Simulation summary

Within N12, the (11-20) facet of NbCu2 (space group P6/mmm) (10.6 Å slab) is found to have a density of states within about 0.2 eV of the Fermi level of 0.766 states/eV per atom.
Cu8Ni4InSn3 (space group I4mm) was studied in HISS, where its theoretical band gap equals 0.00 eV.
OsBiSe (space group P21/c) was studied in DFT-PBEsol (remark: doubtful: it includes the strain energy of another functional's geometry), where its formation energy equals 0.09 eV/atom.
Within DFT (LDA), Pb5SSe2Te2 (space group Imm2) is found to have a hole mass (harmonic mean over directions) of 0.118 m_e.